Simulation summary

Calculations on a Si dangling bond (backed by two Si and one Ge, a centre of the Pb family) near the interface of SiO$_{2}$ on Si$_{0.5}$Ge$_{0.5}$(001) coherently strained to Si (0.9 Å into the Si0.5Ge0.5 from interface 1, total charge 0, reaction: Si-H → H in one of that atom's back bonds) with HSE06 + transition-state theory with a kT/h prefactor (remark: one path at one site in one model; this method missed its lab check) yield a log10 of the zero-point-corrected forward rate per second (at 125 °C) of -9.2 and a log10 of the zero-point-corrected forward rate per second (at 400 °C) of 0.1.
Calculations on nitrogen vacancy near the SiO$_{2}$/GaN(1$\bar{1}$00) interface (0.5 Å into the GaN from interface 1, total charge +1, reaction: the N vacancy + H2 → 2 H on its cations) with HSE06 + transition-state theory with a kT/h prefactor (remark: one path at one site in one model; may include a change elsewhere in the stack; only one step of a longer route, starting from an intermediate; not checked against measurements) yield a log10 of the zero-point-corrected forward rate per second (at 125 °C) of 9.4, a log10 of the zero-point-corrected forward rate per second (at 400 °C) of 11.1, a log10 of the zero-point-corrected reverse rate per second (at 125 °C) of -6.2 and a log10 of the zero-point-corrected reverse rate per second (at 400 °C) of 1.8.
Calculations on a regular Si-O bond near the interface of HfO2/nitrided SiO2 on Si(001) (1.4 Å into the amorphous SiO2 from interface 2, the first interface of SiO2 with HfO2, total charge 0, reaction: among the atoms of Si-O + a free H atom, a step that breaks Hf-O and Hf-O and forms Hf-O, Hf-O, Hf-O and O-H) with HISS + transition-state theory with a kT/h prefactor (remark: one path at one site in one model; a more direct path may be much lower; the path may cross electronic states; may include a change elsewhere in the stack; not checked against measurements) yield a log10 of the zero-point-corrected forward rate per second (at 125 °C) of -4.3 and a log10 of the zero-point-corrected forward rate per second (at 400 °C) of 3.0.
With r2SCAN+rVV10 + transition-state theory with a kT/h prefactor, we obtain for a Si dangling bond backed by O_2Ge in the interface region of SiO$_{2}$ on the Ge(001) substrate (1.1 Å into the amorphous SiO2 from interface 2, total charge 0, reaction: Si• + H2 → Si-H + H) (remark: one path at one site in one model; the bonds that change differ from those named; the released atom ends up bonded, not free; an end point may not be fully relaxed; the path dips below its start; the same calculation in HSE06 missed its lab check) a log10 of the zero-point-corrected forward rate per second (at 125 °C) of -6.9 and a log10 of the zero-point-corrected forward rate per second (at 400 °C) of 1.5.
Calculations on a Si dangling bond (backed by three Si, a centre of the Pb family) near the interface of SiO$_{2}$ on Si$_{0.75}$Ge$_{0.25}$(110) coherently strained to Si (0.7 Å into the Si0.75Ge0.25 from interface 2, total charge 0, reaction: Si• + HF → Si-F + H) with r2SCAN + transition-state theory with a kT/h prefactor (remark: one path at one site in one model; the released atom ends up bonded, not free; not checked against measurements) yield a log10 of the zero-point-corrected forward rate per second (at 125 °C) of 3.7, a log10 of the zero-point-corrected forward rate per second (at 400 °C) of 7.7, a log10 of the zero-point-corrected reverse rate per second (at 125 °C) of -1.7 and a log10 of the zero-point-corrected reverse rate per second (at 400 °C) of 4.5.
With HSE06 + transition-state theory with a kT/h prefactor, we obtain for an O vacancy near the amorphous SiO$_{2}$/β-Ga$_{2}$O$_{3}$($\bar{2}$01) interface (5.1 Å into the amorphous SiO2 from interface 1, total charge 0, reaction: Si-Si + HF → Si-F + H-Si) (remark: one path at one site in one model; an end point may not be fully relaxed; not checked against measurements) a log10 of the zero-point-corrected forward rate per second (at 125 °C) of -2.9, a log10 of the zero-point-corrected forward rate per second (at 400 °C) of 3.8, a log10 of the zero-point-corrected reverse rate per second (at 125 °C) of -23.5 and a log10 of the zero-point-corrected reverse rate per second (at 400 °C) of -8.4.
Calculations on an O dangling bond (backed by two Al) near the interface of amorphous Al2O3 on monolayer MoS2 (1.7 Å into the amorphous Al2O3 from interface 1, total charge 0, reaction: O-H + H′2 → O-H′ + HH′) with HISS + transition-state theory with a kT/h prefactor (remark: one path at one site in one model; an end point may not be fully relaxed; the path dips below its start; not checked against measurements) yield a log10 of the zero-point-corrected forward rate per second (at 125 °C) of -0.4 and a log10 of the zero-point-corrected forward rate per second (at 400 °C) of 5.3.
With r2SCAN + transition-state theory with a kT/h prefactor, we obtain for a Ge dangling bond (backed by three Ge) near the interface of GeO2 on Ge(001) (1.5 Å into the Ge from interface 2, total charge 0, reaction: Ge• + NH3 → Ge-NH2 + H) (remark: one path at one site in one model; the bonds that change differ from those named; the released atom ends up bonded, not free; not checked against measurements) a log10 of the zero-point-corrected forward rate per second (at 125 °C) of -1.9 and a log10 of the zero-point-corrected forward rate per second (at 400 °C) of 4.4.
With HISS + transition-state theory with a kT/h prefactor, we obtain for a Si3≡Si• dangling bond near the HfO$_{2}$/Si(001) interface (0.7 Å into the Si from interface 2, the lower (001) face of Si against HfO2, total charge 0, reaction: Si-H + NH3 → Si-NH2 + H2) (remark: one path at one site in one model; an end point may not be fully relaxed; more than one step, with one saddle converged; not checked against measurements) a log10 of the zero-point-corrected forward rate per second (at 125 °C) of -1.5 and a log10 of the zero-point-corrected forward rate per second (at 400 °C) of 4.6.
Calculations on an intact Si–O bond near the interface between Si$_{4}$O$_{5}$N$_{2}$ and Si(001) (1.4 Å into the amorphous Si4O5N2 from interface 1, total charge 0, reaction: among the atoms of Si-O + HF, a step that breaks F-H and forms Si-F and O-H) with HISS + transition-state theory with a kT/h prefactor (remark: one path at one site in one model; a more direct path may be much lower; not checked against measurements) yield a log10 of the zero-point-corrected forward rate per second (at 125 °C) of -9.1, a log10 of the zero-point-corrected forward rate per second (at 400 °C) of 0.1, a log10 of the zero-point-corrected reverse rate per second (at 125 °C) of -2.9 and a log10 of the zero-point-corrected reverse rate per second (at 400 °C) of 3.8.
Calculations on Si dangling bond (Ge, O, Si back bonds) near the interface in HfO$_{2}$/SiO$_{2}$/Si$_{0.5}$Ge$_{0.5}$(001) strained to match Si (0.7 Å into the Si0.5Ge0.5 from interface 1, the upper (001) face of Si0.5Ge0.5 against SiO2, total charge +1, reaction: Si-H + H on an anion → bare Si + H2) with HSE06 + transition-state theory with a kT/h prefactor (remark: one path at one site in one model; this method missed its lab check) yield a log10 of the zero-point-corrected forward rate per second (at 125 °C) of 10.9, a log10 of the zero-point-corrected forward rate per second (at 400 °C) of 11.9, a log10 of the zero-point-corrected reverse rate per second (at 125 °C) of 9.3 and a log10 of the zero-point-corrected reverse rate per second (at 400 °C) of 11.0.
Calculations on a normal As-As bond close to the interface between Al$_{2}$O$_{3}$ and the As-terminated GaAs(001) surface (1.5 Å into the GaAs from interface 2, the lower As-terminated (001) face of GaAs against Al2O3, total charge 0, reaction: As-As + H2O → As-OH + H-As) with RPBE + transition-state theory with a kT/h prefactor (remark: one path at one site in one model; may include a change elsewhere in the stack; more than one step, with one saddle converged; not checked against measurements) yield a log10 of the zero-point-corrected forward rate per second (at 125 °C) of -16.5, a log10 of the zero-point-corrected forward rate per second (at 400 °C) of -4.2, a log10 of the zero-point-corrected reverse rate per second (at 125 °C) of -3.3 and a log10 of the zero-point-corrected reverse rate per second (at 400 °C) of 3.6.